[one-shot HSE06 on r2SCAN+rVV10 orbitals and geometries] substrate-free HfO2 film 8 cation layers thick, cut parallel to the (112) plane of the tetragonal P42/nmc crystal, indices for (a, b, c) = (3.6, 3.6, 5.2) Å, 3 HF(ads) per 36 Å² on each side (remark: not checked against measurements; the bare film is only metastable; it may have no barrier to the lower form; only metastable): energy change from the bare film (per HF taken up, negative if favorable) = -2.016 eV
[HSE06 on r2SCAN+rVV10 geometries] substrate-free Hf0.5Zr0.5O2 film 3 cation layers thick, cut parallel to the (101) plane of the tetragonal P42/nmc crystal, 4 O replaced (2 F for each) per 45 Å² surface cell per side, layer-by-layer Hf/Zr ordering, indices of the 3.6 × 3.6 × 5.2 Å bulk cell (remark: not checked against measurements; the bare film is only metastable; it may have no barrier to the lower form; only metastable): energy change from the bare film (per O replaced by 2 F, taking up HF and giving off H2O, negative if favorable) = -1.253 eV, change in ionisation energy from the bare film (from the bulk band edge, mean of both faces) = 3.03 eV
[LDA on r2SCAN+rVV10 geometries] wurtzite AlN (0001) slab model (space group P63mc, 6 cation layers, no substrate), 2×2 in-plane supercell, A = 33 Å², 3 OH⁻ added to the positive termination and an equal number of H⁺ to the negative one (remark: not checked against measurements; the bare film is only metastable): energy change from the bare film (per pair of charges put on the faces, taking up H2O, negative if favorable) = -5.462 eV
[LDA on r2SCAN+rVV10 geometries] a free-standing (100) film of 6 cation layers cut from antipolar orthorhombic (Pbca) ZrO2, indexed on a 10.1 × 5.3 × 5.1 Å cell, with 1 HF taken up on each face per 27 Å² cell (remark: not checked against measurements; the bare film is only metastable): energy change from the bare film (per HF taken up, negative if favorable) = -2.486 eV